Computed values

DFT-HSE06 predicts that MgLu₂BaO₅ [Cmcm] (ISPIN = 1) has an average volume per atom of 13.9 Å3/atom.